Computed values

amorphous InGaZnO4, O atom (bonded to 2 In and 2 Zn; 3.44 Å from the defect) at interstitial H (charge +1; as a hydroxyl; nearest metals Ga at 2.5 Å, Zn at 2.6 Å, Zn at 2.7 Å, In at 2.7 Å and Zn at 3.1 Å) by HSE06 on r²SCAN geometries (remark: such values missed their lab check; a learned potential made the glass) → quadrupole coupling C_Q of ¹⁷O -1.73 MHz